Simulation summary

Mg₂PbSe₂Te [Immm] (+0.75% [001] uniaxial strain) was studied in LDA, where its theoretical bandgap energy equals 0.4 eV.